When rock-salt lutetium bismuthide (Fm$\bar{3}$m, no. 225) is calculated with MACE-MPA-0 (machine-learned potential), the formation energy is -0.74 eV/atom.
When SnPtSe$_4$ (C2/m, no. 12) is calculated with PBE+D3(BJ), the mean spacing of the layers is 5.457 Å.
We ran RPBE on a (010)-oriented surface of ZrTaMo (Cmmm, no. 65) (13.9 Å thick layer) and found that its computed band gap is 0.00 eV.
When a (110)-oriented surface of Mn$_2$ZnAl (P4/mmm, no. 123) (7.7 Å thick layer) is calculated with LDA, the computed band gap is 0.00 eV.